Calculated properties

| crystal | symmetry | method | net magnetic moment μ [μ_B/atom] |
|---|---|---|---|
| tetragonal CTa | #109 | DFT-r2SCAN | 0.00 |